{"compound": "single-silanol-terminated (101) surface of α-cristobalite SiO2 with a hydroxyl density of 4.9 nm⁻²", "system": "etch step (*O)3Si(CH3) + H2O(g) → (*O)3Si(OH) + CH4(g) (H2O replacing CH3), computational cell spanning 1.63 nm² in the surface plane", "method": "HSE06-D3(BJ)//r²SCAN+rVV10", "remark": "not checked against measurements", "energy of adsorption before reaction (negative = favourable) [eV]": -0.71, "relative energy of the separated products (separated reactants = 0) [eV]": -1.07, "final-state energy relative to the separated reactants (products still adsorbed) [eV]": -1.24, "desorption energy of the gas-phase product [eV]": 0.17}
{"compound": "perovskite-type SrZrO3", "system": "(111) film, biaxial ε∥ = 0%, SG Pnma", "method": "DFT (PBEsol)", "remark": "not checked against measurements", "lowest Γ-point optical phonon frequency (20-atom cell, no LO-TO splitting) [cm-1]": 94, "highest zone-centre optical phonon frequency in the 20-atom cell without LO-TO splitting [cm-1]": 775}
{"compound": "one W adatom on free-standing monolayer h-BN with a Stone-Wales defect", "system": "adsorption geometry, approach from the underside", "method": "r²SCAN+rVV10", "remark": "the atom heals the defect", "q_Bader(W) [e]": 0.54, "W magnetic moment (Hirshfeld) [μ_B]": 0.00, "total magnetization [μ_B]": 0, "d_min(W–N) [Å]": 1.95, "d_min(W–B) [Å]": 2.02}
{"compound": "hydroxylated m-HfO2(-111) with terminal and bridging OH coverages of 2.3 and 2.3 nm⁻²", "system": "C atom (bonded to 2 H, C and Ga; one of 2 alike) of intact adsorbed GaEt3, θ = 0.76 nm⁻²", "method": "r²SCAN on r²SCAN+rVV10 geometries", "C Bader charge (ground state) [e]": -0.32, "atoms-in-molecules (AIM) charge on C with the core vacancy present and its charge counted [e]": -1.14, "Bader electrons gained by the adsorbate upon core-hole creation (overestimates the charge transfer)": 0.11, "highest minus lowest initial-state C 1s core-level shift (CLS) among like atoms [eV]": 0.06}
{"compound": "InSb", "system": "Te_Sb, growth conditions chosen to minimise the dopant's formation energy, chemical potentials of -0.88 eV (Te) and -0.41 eV (Sb) referenced to the elements", "method": "r²SCAN+rVV10 with HSE06 band edges", "remark": "an unsure finite-size correction; not checked against measurements", "defect formation energy at the valence band maximum (q = +1) [eV]": -0.25, "formation energy (EF = Eg/2) [eV]": -0.07}
{"compound": "interstitial O in a stack of amorphous HfO2 between Ru(0001) electrodes", "system": "1.5 Å from the electrode's outer plane at interface 2, 10.5×10¹³ per cm²", "method": "HSE06 hybrid DFT", "remark": "one site in one model; run without spin", "defect-to-electrode electron transfer (Bader charge analysis)": -1.01, "Bader charge on O [e]": -1.24}
{"compound": "low-density a-InGaZnO4 (ρ = 5.53 g/cm³)", "system": "O atom (bonded to 2 In and 1 Ga; 3.18 Å from the defect) at interstitial H (charge +1; as a hydroxyl; nearest metals Ga at 2.4 Å, Ga at 2.5 Å, In at 2.7 Å, Ga at 2.8 Å and In at 3.5 Å)", "method": "LAK on r²SCAN geometries", "remark": "such values missed their lab check; a learned potential made the glass", "C_Q(¹⁷O) [MHz]": 4.12}
{"compound": "GaN(0001), with three Cl for every four top Ga atoms", "method": "r²SCAN+rVV10", "remark": "the slab has an unscreened polarization field; a thin slab's edges, which may be those of its other face", "VBM energy with respect to the vacuum level [eV]": -7.87, "conduction band minimum relative to the vacuum level [eV]": -5.23}
{"compound": "adsorption structure of WF6 on unterminated cubic TaN(100), distorted", "system": "0.65 intact molecules per nm²", "method": "RPA@PBEsol//r²SCAN+rVV10", "remark": "not checked against measurements; the RPA's k-mesh may be too coarse; the thin slab distorts; the surface is metastable, as it has a lower form; a bond of the surface opens", "adsorption energy E_ads (negative = exothermic) [eV]": -4.05}
{"compound": "AuAl", "space_group": "P21/m", "system": "interstitial Al, cell with β = 92°", "method": "PBEsol + dilute-defect thermodynamics", "remark": "not checked against measurements", "effective E_f of the defect in stoichiometric material at low T [eV]": 1.99}
{"compound": "Pb on W's site in free-standing monolayer 2H-WS2", "method": "dielectric-dependent range-separated hybrid r²SCAN", "remark": "such values missed their lab check", "(-1/-2) thermodynamic transition level above the valence band edge [eV]": 2.47, "(-1/-2) thermodynamic transition level below the conduction band edge [eV]": 0.45, "Fermi-level position of the -1/-2 charge-state transition, with the vacuum level as zero [eV]": -3.96}
{"compound": "amorphous In-Ga-Zn oxide (In:Ga:Zn = 3:1:2)", "system": "O atom (bonded to 2 In and 2 Zn; 3.77 Å from the defect) at interstitial H (charge +1; as a hydroxyl; nearest metals In at 2.6 Å, In at 2.6 Å, In at 2.7 Å, Ga at 2.8 Å and Ga at 2.9 Å)", "method": "LAK on r²SCAN geometries", "remark": "such values missed their lab check; a learned potential made the glass", "C_Q(¹⁷O) [MHz]": -2.24}
{"compound": "sinoite (Si2N2O)", "system": "Va_Si-Va_O pair, charge -1, spin 1/2, about C1 symmetry, nucleus: Si with 1 O at 1.63 Å and 3 N at 1.69 to 1.76 Å, 1.69 Å from the atom with the most spin", "method": "HSE06 hybrid DFT", "Voronoi spin population of the atom [electrons]": 0.007, "Ns↑ − Ns↓ in the atom's PAW sphere [electrons]": -0.004, "net p-electron spin within the atom's projector augmented-wave sphere [electrons]": -0.005, "d-orbital spin population in the atom's PAW sphere [electrons]": 0.010}
{"compound": "polar orthorhombic Hf0.5Zr0.5O2 (space group 29) with cation-site Ba at 3.12% and compensating O vacancies on 1.56% of the O sublattice", "system": "biaxially strained (-2%) (001) film, one Zr16Hf15BaO63 special quasi-random supercell, monodomain state, direction 1 the long axis and direction 3 the polar axis, with P measured from fluorite", "method": "DFT-LDA", "remark": "not checked against measurements", "31 component of the piezoelectric stress tensor e [C/m2]": -0.64, "32 component of the piezoelectric stress tensor e [C/m2]": -1.80, "15 component of the piezoelectric stress tensor e [C/m2]": 0.00, "24 component of the piezoelectric stress tensor e [C/m2]": 0.79}
{"compound": "Cl⁻-mediated splitting of MoO2(OH)-OMoO2OH (MoO3 model cluster) at its Mo–O bond under aqueous conditions", "system": "3 additional explicit waters, etchant concentration 1 mol/L, via initial coordination of the entering group to the metal", "method": "PBE0-D3(BJ)/SMD//B3LYP-D4", "remark": "this method missed its lab check; the metal has fewer neighbors than in many solids, so may react far more easily than its film; the metal may hold too few waters; ωB97M-V's barriers on metals are below measured ones; forms with a further bridge, which can be much lower, were left out", "Gibbs free energy barrier at 25 °C (largest rise from the reactants or any preceding minimum) [kJ/mol]": 39.2, "log10(k_Eyring/s⁻¹) per bond at 25 °C with 1 mol/L etchant": 5.9}
{"compound": "Mo(110) surface reaction H* + ZnF* → HF* + Zn*", "method": "r²SCAN+rVV10//rev-vdW-DF2", "remark": "the same calculation in rev-vdW-DF2 missed its lab check; probably too high; only an estimate, as no saddle converged", "activation energy relative to the separately adsorbed reactants [eV]": 1.76}
{"compound": "(213) boundary between twin-related β-Sn grains", "method": "r2SCAN meta-GGA", "remark": "r2SCAN puts another bulk phase lower; a lower structure may exist; may depend on the cell's size", "r_max of interstitial sites (site centre to nearest nucleus) [Å]": 2.68}
{"compound": "self-standing TiO2(001) film of 6 cationic layers derived from the bulk brookite structure", "system": "indexed with a = 9.2 Å, b = 5.4 Å, c = 5.1 Å, coverage of 5 HF per 50 Å² on each surface", "method": "r²SCAN+rVV10", "remark": "the same calculation in HSE06 missed its lab check; some molecules are loosely bound and turn easily; sensitive to the arrangement of H; the k-mesh can miss a band edge", "ionisation energy from the bulk band edge (mean of both faces) [eV]": 7.70}
{"compound": "an extra Si atom in amorphous Ru37Ta37N26", "system": "relaxed from the largest voids, mean over sites", "method": "RPBE on r²SCAN geometries", "remark": "the same calculation in r2SCAN missed its lab check; a learned potential made the glass; other atoms move most in some hops; single hops understate the barrier to diffusion", "energy barrier of the most facile single hop [eV]": 0.97, "E_sol at the saddle point of the easiest hop, referenced to bulk Si [eV]": 1.51}
{"compound": "[Si(C2H4NO2)2(OH)2](aq)", "system": "octahedral, singlet, ligand bound by 2 amine N and 2 carboxyl O; ligand, in any protonation state: glycinate", "method": "B3LYP-D4/C-PCM with no outer waters", "length of the shortest bond between Si and a carboxyl O of the ligand [Å]": 1.829, "longest Si–O(carboxyl) bond length [Å]": 1.845, "length of the bond between Si and the amine N of the ligand [Å]": 1.945, "silicon–hydroxide bond length [Å]": 1.707}
{"compound": "aqueous-phase complex formation equilibrium [In(H2O)6]³⁺ + C3H3N2⁻ ⇄ [In(C3H4N2)(OH)(H2O)4]²⁺ + H2O", "system": "ligand, in any protonation state: imidazole", "method": "ωB97M-V/SMD//B3LYP-D4 with no outer waters", "remark": "this method missed its lab check; the method's mean absolute error on like measurements is 8.1 log units", "log10 K_assoc at T = 25 °C": 24.1, "standard Gibbs free energy of reaction at 25 °C [kJ/mol]": -137.7}
{"compound": "atomic H on NH-precovered Ir(111) (5.8 NH/nm²)", "system": "1.03 nm² of surface per periodic cell", "method": "rev-vdW-DF2", "remark": "this method missed its lab check on clean surfaces", "H2(g)-referenced formation energy [eV]": -0.50, "ΔΔE_ads vs. clean surface (positive = weaker binding) [eV]": 0.00}
{"compound": "one Cu atom replacing one Sc atom 4.8 Å under the Sc-terminated (010) face of ScSi", "system": "axes c < a < b, Cu relaxes off the site", "method": "r²SCAN+rVV10 on rescaled rev-vdW-DF2 geometries", "remark": "the same calculation in rev-vdW-DF2 missed its lab check on pure metals; run without spin, though it may be magnetic", "reaction energy ΔE for host + Cu(s) → Cu-substituted host + Sc(s) [eV]": 2.88}
{"compound": "amorphous In-Ga-Zn oxide (In:Ga:Zn = 2:1:2)", "system": "O atom (bonded to 1 In and 3 Zn; 2.82 Å from the defect) at interstitial H (charge +1; as a hydroxyl; nearest metals In at 2.6 Å, In at 2.7 Å, Zn at 2.7 Å, Zn at 2.8 Å and Zn at 3.0 Å)", "method": "HSE06 on r²SCAN geometries", "remark": "such values missed their lab check; a learned potential made the glass", "C_Q(¹⁷O) [MHz]": -3.37}